crystal  space group  case  functional  remark  result
wurtzite GaN  P63mc  Be on Ga's site next to interstitial F, charge -1, spin 1/2, about Cs symmetry, nucleus: N with 3 Ga at 1.87 to 1.92 Å and 1 F at 2.05 Å, with the most spin  PBEsol on HSE06 geometries  -  isotropic ¹⁴N hyperfine coupling a 23.8 MHz; axial ¹⁴N hyperfine coupling b (A∥ = a + 2b) 33.8 MHz; quadrupole coupling eQVzz/h of ¹⁴N 2.98 MHz; net spin on the atom (in its Voronoi cell) 0.672 electrons
amorphous In-Ga-Zn oxide (In:Ga:Zn = 1:4:1)  -  O atom (bonded to 2 Ga and 1 Zn at 1.82 to 2.00 Å), defect-free, quenched sample 5  r2SCAN with semicore states  such values missed their lab check; a learned potential made the glass  quadrupole coupling C_Q of ¹⁷O 5.84 MHz
H-precovered InN(0001), reaction site excepted  -  reaction Ga(C2H5)3(g) + NH2* → NH(Ga(C2H5)2)* + C2H6(g) (exchange with a surface group; the two bonds swap partners) at a surface In atom, H on three top atoms in four, a neighbouring In bears H, 1.30 nm² cell  HSE06-D3(BJ)//r2SCAN+rVV10  not checked against measurements; a higher saddle may lie on the way; a lower path may exist; the saddle covers only a later part of the step; the saddle covers only part of the step; the surface rearranged as it relaxed  reverse barrier (from the adsorbed products) 0.82 eV
diamond cubic Si  -  complex of a sulfur substitutional and hydrogen in an interstitial position, in its lowest form at each charge  DD-r2SCAN  -  lowest principal value of the elastic dipole (positive if it expands the crystal) (charge +1, Fermi level at the valence band top) 1.0 eV; middle principal value of the elastic dipole (positive if it expands the crystal) (charge +1, Fermi level at the valence band top) 1.0 eV; highest principal value of the elastic dipole (positive if it expands the crystal) (charge +1, Fermi level at the valence band top) 7.6 eV
SiH2Cl adsorbed on Si-terminated MnP-type RhSi(011) (axes b < a < c) precovered with 4.4 CH2CHCH2 per nm²  -  1.58 nm² cell  RPBE//rev-vdW-DF2  the same calculation in rev-vdW-DF2 missed its lab check on clean surfaces; the layer rearranges into a higher form than its reference, and a lower one may exist; an adsorbed state may be short-lived  change in adsorption energy from the clean surface (positive if weaker) 1.01 eV
(101)-oriented alpha-cristobalite SiO2 with 4.9 Q3 Si-OH surface sites per nm²  -  band of the C-H stretch of CH bonded to two C and Ru (the lower in wavenumber of 2 such; 3 modes per cell) at the reacting site after the step Ru(chd)(CO)3 → Ru(chd)(CO)2* + CO (chd = 1,3-cyclohexadiene), 1.6 nm² cell  PBEsol  not checked against measurements; the product may have lower forms  infrared intensity (per cell, field normal to the surface) 7.8 km/mol
hydroxylated α-Al2O3(0001) slab carrying 15.3 bridging OH groups per square nanometer of surface  -  C atom (in C8H8O2Ru; bonded to H, 2 C and Ru; C-C 1.41 to 1.45 Å, C-Ru 2.19 Å; one of 2 alike) of the adsorbed product of the step Ru(chd)(CO)3 → Ru(chd)(CO)2* + CO (chd = 1,3-cyclohexadiene), coverage 0.73 per nm²  r2SCAN ΔSCF on r2SCAN+rVV10 geometries  not checked against measurements; the product may have lower forms  core-level C 1s binding-energy shift (relative to C bonded to H, 2 C and Ru in gaseous Ru(chd)(CO)3, C-C 1.43 to 1.51 Å, C-Ru 2.22 Å) -0.85 eV; initial-state part of the C 1s shift (relative to C bonded to H, 2 C and Ru in gaseous Ru(chd)(CO)3, C-C 1.43 to 1.51 Å, C-Ru 2.22 Å) -0.28 eV; final-state (screening) part of the C 1s shift (relative to C bonded to H, 2 C and Ru in gaseous Ru(chd)(CO)3, C-C 1.43 to 1.51 Å, C-Ru 2.22 Å) -0.57 eV
N on O's site near the interface of SiO2 on Si(001)  -  1.3 Å into the amorphous SiO2 from interface 2, at a site bonded to 2 Si  HSE06  one site in one model  net spin moment (charge state -1) 0.00 μB; length of the N atom's shortest bond, to Si (charge state -1) 1.622 Å; intrinsic atomic orbital (IAO) charge of the N atom (charge state -1) -1.19 e
a single Cr adatom at a close-packed step of Rh(100)  -  -  transition-state theory on PBEsol  the same calculation in r2SCAN+rVV10 missed its lab check on barriers; functionals disagree on its spin  rate per path of descending the step by a hop (25 °C) 5.5e-08 s⁻¹; rate per path of descending the step by a hop (100 °C) 0.00055 s⁻¹; rate per path of descending the step by a hop (250 °C) 20 s⁻¹; rate per path of descending the step by a hop (400 °C) 6700 s⁻¹
wurtzite AlN  No. 186  complex of boron at the aluminum position and hafnium at the aluminum position, charge -1, atom: Hf with 4 N at 2.02 to 2.16 Å and 1 B at 2.35 Å, part of the defect  HSE06 ΔSCF on r2SCAN geometries  such values missed their lab check, which had only other elements; the ground state's spin is unsure; the frozen core may make Hf's shifts 10 to 20% too large  core-level Hf 4f binding-energy shift (relative to Hf on Al's site at charge +1) -1.89 eV
MoO2Br–MoSi2(110) adsorption system (tetragonal substrate, molybdenum/silicon surface termination)  -  -  r2SCAN+rVV10//rev-vdW-DF2  the same calculation in rev-vdW-DF2 missed its lab check  adsorption energy (negative if bound) -4.73 eV; formation energy (against Mo(s), HBr(g), H2O(g) and H2(g)) -2.86 eV
inward diffusion of O on Ni-terminated δ-Ni2Si (100)  -  axes b < a < c, 1.9 O atoms/nm², from its most stable site on the surface to that up to 2.15 Å deep  RPBE + harmonic transition-state theory on rescaled rev-vdW-DF2 geometries and vibrations  not checked against measurements  log10 of the rate constant in s⁻¹ (200 °C) -16.3; log10 of the rate constant in s⁻¹ (300 °C) -11.2; log10 of the rate constant in s⁻¹ (400 °C) -7.6
NiCl on Al/Ni-terminated NiAl(110) with 3.2 preadsorbed CH3CH(CH2)CH3 per nm²  -  0.94 nm² cell  rev-vdW-DF2  -  shortest bond from adsorbate Ni to surface Ni 2.35 Å; shortest bond from adsorbate Ni to surface Al 2.41 Å; Ni-Cl bond length within the adsorbate 2.10 Å
amorphous In-Ga-Zn oxide (In:Ga:Zn = 2:1:2)  -  O atom (bonded to 3 In; 3.72 Å from the defect) at an O vacancy (charge +2; the missing O was bonded to 2 In and 1 Zn; nearest metals In at 1.7 Å, In at 2.4 Å, Zn at 2.8 Å, Ga at 3.1 Å and Zn at 3.5 Å)  HSE06 on r2SCAN geometries  such values missed their lab check; a learned potential made the glass  quadrupole coupling C_Q of ¹⁷O 3.11 MHz
GaAlAs2:S (P-4m2, [S] = 3.4×10²⁰ cm⁻³, 1.56% of As sites)  -  ordered alloy, periodic array of neutral dopants, at the undoped r2SCAN lattice, no spin-orbit coupling  LAK on r2SCAN geometries  the same calculation in HSE06 missed its lab check  optical effective mass along c (undoped host with as many electrons in rigid bands) 0.362 m_e; optical effective mass perpendicular to c (undoped host with as many electrons in rigid bands) 0.290 m_e
TiN  No. 225  freestanding 5.08 nm (100) film, 24 atomic layers, 300 K, current along [011]  RPBE on rescaled r2SCAN geometries  not checked against measurements  ballistic conductance per width (Fermi level shifted by -0.2 eV) 71.9 G₀/nm; ballistic conductance per width (Fermi level shifted by -0.1 eV) 75.7 G₀/nm; ballistic conductance per width (Fermi level shifted by +0.1 eV) 81.1 G₀/nm; ballistic conductance per width (Fermi level shifted by +0.2 eV) 85.1 G₀/nm